DFT results

Ga1 O6 Sb1 Ti1 [Imm2] / r2SCAN+rVV10 / formation enthalpy -2.37 eV atom⁻¹
Cr2 P1 [Pnma] / PBEsol / formation enthalpy -0.45 eV atom⁻¹
SrCdFe2O6 [R32] / r2SCAN / formation enthalpy -1.79 eV atom⁻¹
Ba10 Ni5 O17 [Immm] / r2SCAN / formation enthalpy -2.23 eV atom⁻¹
Ge1 Lu1 Mo1 [I4/mmm] / r2SCAN / formation enthalpy -0.54 eV atom⁻¹
Bi1 Fe4 O9 Tl1 [Pmc2_1] / r2SCAN / formation enthalpy -1.39 eV atom⁻¹
Mg1 S4 Sc1 Ti1 [Pm] / r2SCAN / formation enthalpy -1.82 eV atom⁻¹
Ge1 Sn1 Te3 [P-31m] / rev-vdW-DF2 / formation enthalpy -0.13 eV atom⁻¹
TiO2 [I-42d] / r2SCAN / formation enthalpy -3.17 eV atom⁻¹ [experiment: TiO2 (rutile, P42/mnm): formation enthalpy = -939.73 kJ/mol (298.15 K)]
Sn2GeO6 [P4222] / r2SCAN+rVV10 / formation enthalpy -1.73 eV atom⁻¹
YMg3AsP2 [P3m1] / r2SCAN+rVV10 / formation enthalpy -1.07 eV atom⁻¹
Hf1 N4 Zr2 [I-42d] / r2SCAN / formation enthalpy -1.76 eV atom⁻¹
Ag2 Rh1 Se5 Si1 [P2_1/m] / r2SCAN+rVV10 / formation enthalpy -0.35 eV atom⁻¹
Hg2ZnO3 [Cc] / r2SCAN+rVV10 / formation enthalpy -0.80 eV atom⁻¹
O6 S1 Sr3 [I4_1/amd] / r2SCAN / formation enthalpy -2.38 eV atom⁻¹
AgCuInGaS4 [I-4] / r2SCAN / formation enthalpy -0.64 eV atom⁻¹